{"compound": "orthorhombic BaCu2Al3", "space_group": "Cmcm, orthorhombic", "system": "zinc-on-copper substitution (Zn_Cu), site fraction 1/8", "method": "PBEsol", "density of states within about 0.4 eV of the Fermi energy [states/eV per atom]": 0.277}
{"compound": "tetragonal Fe5Pt2PdNi2", "space_group": "P4/mmm, tetragonal", "method": "PBEsol", "density of states within about 0.4 eV of the Fermi energy [states/eV per atom]": 0.817, "electron spin polarization in an energy window around EF [%]": -45.48, "highest spin magnetic moment among all atomic sites [Bohr magnetons]": 2.832}
{"compound": "orthorhombic ScCoH3", "space_group": "Cmcm, orthorhombic", "method": "PBEsol", "remark": "doubtful: the average over energy may be far from the value at the Fermi level itself, and can even change the other way", "density of states within about 0.4 eV of the Fermi energy [states/eV per atom]": 0.274}
{"compound": "rhombohedral Fe3Pt", "space_group": "R-3m, rhombohedral", "system": "palladium-on-platinum substitution (Pd_Pt), site fraction 1/8", "method": "r2SCAN", "density of states within about 0.4 eV of the Fermi energy [states/eV per atom]": 0.580, "electron spin polarization in an energy window around EF [%]": -51.13, "total spin magnetic moment of the cell [Bohr magnetons]": 73.33, "highest spin magnetic moment among all atomic sites [Bohr magnetons]": 3.032}
{"compound": "monoclinic In6AlP3As4", "space_group": "Cm, monoclinic", "method": "HSE06", "density of states within about 0.4 eV of the Fermi energy [states/eV per atom]": 0.363}
{"compound": "tetragonal Mg3HfZr12", "space_group": "P4/mmm, tetragonal", "system": "copper-on-magnesium substitution (Cu_Mg) (site 1 of 2), site fraction 1/6", "method": "r2SCAN", "density of states within about 0.4 eV of the Fermi energy [states/eV per atom]": 1.061}
{"compound": "tetragonal Ba2SnBi2", "space_group": "P4/mbm, tetragonal", "method": "optB88-vdW", "density of states within about 0.4 eV of the Fermi energy [states/eV per atom]": 0.492}
{"compound": "PtAu2Zn", "space_group": "P4mm", "system": "Hg substituting for Zn, 1 in 8", "method": "r2SCAN", "density of states within about 0.4 eV of the Fermi energy [states/eV per atom]": 0.292}
{"compound": "trigonal V5W4", "space_group": "P-3m1, trigonal", "system": "molybdenum-on-tungsten substitution (Mo_W) (next to 8 V), site fraction 1/16", "method": "HSE06", "density of states within about 0.4 eV of the Fermi energy [states/eV per atom]": 0.778}
{"compound": "A15 Mo3Ir", "system": "tantalum-on-molybdenum substitution (Ta_Mo), 16.7% Ta-doped", "method": "PBEsol", "density of states within about 0.4 eV of the Fermi energy [states/eV per atom]": 1.042}
{"compound": "Ta2Mo", "space_group": "P-3m1", "system": "W substituting for Ta (next to 6 Mo and 2 Ta), 1 in 24", "method": "SCAN+rVV10", "density of states within about 0.4 eV of the Fermi energy [states/eV per atom]": 0.918}
{"compound": "tetragonal Ba2MgAl7", "space_group": "P-4m2, tetragonal", "system": "neutral aluminum vacancy (V_Al) (site 1 of 5), calculated in a cell of 30 atoms", "method": "PBEsol", "density of states within about 0.4 eV of the Fermi energy [states/eV per atom]": 0.408}
{"compound": "trigonal NbSi4C5", "space_group": "P3m1, trigonal", "system": "neutral silicon vacancy (V_Si) (site 4 of 4), calculated in a cell of 70 atoms", "method": "LDA", "density of states within about 0.4 eV of the Fermi energy [states/eV per atom]": 0.302}
{"compound": "monoclinic Hf2ZrNi4Si4", "space_group": "C2/m, monoclinic", "system": "neutral nickel vacancy (V_Ni), calculated in a cell of 33 atoms", "method": "HSE06", "density of states within about 0.4 eV of the Fermi energy [states/eV per atom]": 0.259}
{"compound": "orthorhombic PdAl3", "space_group": "Pnma, orthorhombic", "method": "r2SCAN", "density of states within about 0.4 eV of the Fermi energy [states/eV per atom]": 0.246}
{"compound": "monoclinic La8P4S3", "space_group": "C2/m, monoclinic", "method": "rev-vdW-DF2", "density of states within about 0.4 eV of the Fermi energy [states/eV per atom]": 0.598}
{"compound": "hexagonal CaIn3", "space_group": "P6_3/mmc, hexagonal", "method": "PBEsol", "density of states within about 0.4 eV of the Fermi energy [states/eV per atom]": 0.503}
{"compound": "rhombohedral Hf8C4N", "space_group": "R-3m, rhombohedral", "system": "zirconium-on-hafnium substitution (Zr_Hf) (3-fold site), site fraction 1/16", "method": "r2SCAN+SOC", "density of states within about 0.4 eV of the Fermi energy [states/eV per atom]": 0.346}
{"compound": "trigonal NbTi2Si2C5", "space_group": "P3m1, trigonal", "system": "neutral carbon on the silicon site (C_Si) (site 1 of 2), calculated in a cell of 30 atoms", "method": "r2SCAN+SOC", "density of states within about 0.4 eV of the Fermi energy [states/eV per atom]": 0.274}
{"compound": "PtTe", "space_group": "R-3m", "system": "P substituting for Pt, 1 in 14", "method": "optB88-vdW", "density of states within about 0.4 eV of the Fermi energy [states/eV per atom]": 0.491}
{"compound": "trigonal PtAgF6", "space_group": "P-31c, trigonal", "system": "neutral silver vacancy (V_Ag), calculated in a cell of 48 atoms", "method": "r2SCAN", "density of states within about 0.4 eV of the Fermi energy [states/eV per atom]": 0.764}
{"compound": "hexagonal Nb6CN5", "space_group": "P-6m2, hexagonal", "system": "phosphorus-on-nitrogen substitution (P_N) (site 2 of 3), site fraction 1/20", "method": "HSEsol", "density of states within about 0.4 eV of the Fermi energy [states/eV per atom]": 0.214}
{"compound": "orthorhombic Ag5In2Sn", "space_group": "Pmmm, orthorhombic", "system": "neutral silver on the tin site (Ag_Sn), calculated in a cell of 32 atoms", "method": "PBEsol", "remark": "doubtful: the k-mesh, or the interpolation on it, may be too coarse", "density of states within about 0.4 eV of the Fermi energy [states/eV per atom]": 0.312}
{"compound": "WHg2TlF6", "space_group": "Immm", "method": "PBEsol", "density of states within about 0.4 eV of the Fermi energy [states/eV per atom]": 0.830}
{"compound": "trigonal CoAu2AgIn", "space_group": "P3m1, trigonal", "system": "palladium-on-cobalt substitution (Pd_Co), site fraction 1/6", "method": "r2SCAN", "remark": "doubtful: the cell isn't fully relaxed", "density of states within about 0.4 eV of the Fermi energy [states/eV per atom]": 0.383, "electron spin polarization in an energy window around EF [%]": -23.13, "total spin magnetic moment of the cell [Bohr magnetons]": 10.11, "highest spin magnetic moment among all atomic sites [Bohr magnetons]": 2.006}
{"compound": "tetragonal HfCuAl2", "space_group": "P4/mmm, tetragonal", "method": "r2SCAN+D3(BJ)", "density of states within about 0.4 eV of the Fermi energy [states/eV per atom]": 0.343}
{"compound": "rhombohedral LaPdGaAl", "space_group": "R3m, rhombohedral", "system": "germanium-on-gallium substitution (Ge_Ga), site fraction 1/8", "method": "vdW-DF2", "density of states within about 0.4 eV of the Fermi energy [states/eV per atom]": 0.672}
{"compound": "rock-salt ZrC", "system": "zinc-on-zirconium substitution (Zn_Zr), site fraction 1/16", "method": "r2SCAN", "density of states within about 0.4 eV of the Fermi energy [states/eV per atom]": 0.237}
{"compound": "L11 PtCu", "system": "magnesium-on-copper substitution (Mg_Cu), site fraction 1/16", "method": "PBEsol", "density of states within about 0.4 eV of the Fermi energy [states/eV per atom]": 0.500}
{"compound": "Rh2Pt9Au", "space_group": "P4/mmm", "method": "HSE06", "density of states within about 0.4 eV of the Fermi energy [states/eV per atom]": 0.985}
{"compound": "Ti6RuSi11", "space_group": "P1", "system": "close pair", "method": "r2SCAN+D3(BJ)-ATM", "density of states within about 0.4 eV of the Fermi energy [states/eV per atom]": 0.446}
{"compound": "Ni9Si2Sb", "space_group": "P4/mmm", "system": "Co substituting for Ni (site 2 of 4), 11.1% Co", "method": "r2SCAN+rVV10", "density of states within about 0.4 eV of the Fermi energy [states/eV per atom]": 0.672}